Computed values

bridgmanite (MgSiO3) [Pnma], Hf substituting for Mg, 1 in 8; TM (remark: doubtful: it includes the strain energy of another functional's geometry); ΔE_sub: 5.3 eV
BaBi2Al2O7 [R32], Sn atom occupying a Bi lattice site, on 1 of 8 sublattice sites; DFT-r2SCAN; ΔE_sub: 0.3 eV
SrBi2Al2O7 [R32], Sn atom occupying a Bi lattice site, on 1 of 8 sublattice sites; DFT-r2SCAN; ΔE_sub: 0.3 eV
CsNbCl6 [R-3m], Sn substituting for Nb, 1 in 4; DFT (LDA) (remark: doubtful: it includes the strain energy of another functional's geometry); ΔE_sub: 3.5 eV
Ti4N [Cmmm], F atom occupying a N lattice site, on 1 of 6 sublattice sites; r2SCAN+D3(BJ)-ATM; ΔE_sub: 0.2 eV
Hf2S [P6_3/mmc], Sb atom occupying a Hf lattice site, on 1 of 16 sublattice sites; DFT-PBEsol; ΔE_sub: 1.4 eV
BaNiGa2 [Cmcm], Ag substituting for Ni, 1 in 8; BEEF-vdW (remark: doubtful: it includes the strain energy of another functional's geometry); ΔE_sub: 0.6 eV
triclinic CaSi2O5, Sb atom occupying a Si lattice site (site 5 of 5), on 1 of 8 sublattice sites; DFT-HSE06; ΔE_sub: 7.3 eV
ScFe2Al4 [I4/mmm], Ge atom occupying an Al lattice site, on 1 of 16 sublattice sites; DFT-r2SCAN; ΔE_sub: 0.2 eV
chalcopyrite CuAlSe2 [I-42d], Pd substituting for Cu, 1 in 16; DFT-PBEsol; ΔE_sub: 0.9 eV
Ag4TeO4S [P213], As substituting for O (site 2 of 2), 1 in 16; DFT-PBEsol; ΔE_sub: 3.3 eV
Mg2Pd5P2 [P4/mmm], Ag atom occupying a Pd lattice site (14-fold site), on 1 of 20 sublattice sites; DFT-r2SCAN; ΔE_sub: 0.7 eV
bandylite (H4CuBO4Cl), Al atom occupying a B lattice site, on 1 of 4 sublattice sites; SevenNet-0 (machine-learned potential); ΔE_sub: -1.2 eV
Sc3GeN [Cmcm], Bi atom occupying a Sc lattice site (14-fold site), on 1 of 18 sublattice sites; r2SCAN+SOC (remark: doubtful: it includes the strain energy of another functional's geometry); ΔE_sub: 3.5 eV
MgZn2Te3 [P2_1], Au atom occupying a Zn lattice site (site 1 of 2), on 1 of 8 sublattice sites; r2SCAN+D4+SOC (remark: doubtful: it includes the strain energy of another functional's geometry); ΔE_sub: 1.7 eV
In2SbBi [P-4m2], Tl atom occupying an In lattice site, on 1 of 16 sublattice sites; r2SCAN+D4; ΔE_sub: 0.6 eV
In2Al3As2Sb3 [Cm], Si substituting for As (next to 1 Al and 3 In), 1 in 6; PET-OMat-S+D3(BJ) (machine-learned potential); ΔE_sub: 1.3 eV
AgHg2BSe4 [I-4], Ga atom occupying a Hg lattice site (site 1 of 2), on 1 of 8 sublattice sites; DFT-HSE06 (remark: doubtful: it includes the strain energy of another functional's geometry); ΔE_sub: -0.1 eV
Ag2Al [P4/nmm], In atom occupying an Ag lattice site (next to 12 Ag), on 1 of 16 sublattice sites; DFT-HSE06; ΔE_sub: -0.3 eV
La2Zn6Ge3 [P-62m], Ga atom occupying a Zn lattice site (7-fold site), on 1 of 18 sublattice sites; DFT-r2SCAN; ΔE_sub: 0.5 eV
BaSrCa2Cu [P2/m], K substituting for Ba, 1 in 6; DFT-r2SCAN (remark: doubtful: it includes the strain energy of another functional's geometry); ΔE_sub: 0.3 eV
InGa7P5As3 [Pm], Sn atom occupying a Ga lattice site (site 2 of 7), on 1 of 28 sublattice sites; DFT-r2SCAN (remark: doubtful); ΔE_sub: 1.8 eV
RaFAt [P4/nmm], Cl substituting for F, 1 in 8; PET-MAD-S 1.6 (machine-learned potential); ΔE_sub: 2.4 eV
Ag2ZnSnS4 [I-42m], Mn substituting for Ag, 1 in 8; DFT-r2SCAN; ΔE_sub: -0.8 eV